Task: estimate the PBE result for K5Cl3Br2(100) surface (Immm, orthorhombic) (9.0 Å film) (remark: doubtful: it includes the strain energy of another functional's geometry).
Answer: specific surface energy 0.26 J m-2

Task: estimate the PBEsol result for MoWN2(10-10) surface (P-3m1, trigonal) (4.9 Å film).
Answer: specific surface energy 2.05 J m-2

Q: What does rigid-ion Morse (force field) give for MgSiO3(001) surface (C2/m, monoclinic) (5.5 Å film)?
A: The specific surface energy is 1.39 J m-2.

Task: estimate the PET-OMAD-S (machine-learned potential) result for CuH(10-10) surface (P6_3mc, hexagonal) (9.8 Å film).
Answer: specific surface energy 0.38 J m-2